DFT results

Within HSE06, NbMoGe2 (Imm2) is found to have an electronic density of states near the Fermi level (within about 0.2 eV) of 0.444 states/eV per atom and a mean Fermi velocity ⟨v$_{F}$⟩ of 3.806 10⁵ m/s.
Within HSE06, CaNi2P4 (I4/mmm) is found to have an electronic density of states near the Fermi level (within about 0.2 eV) of 0.151 states/eV per atom.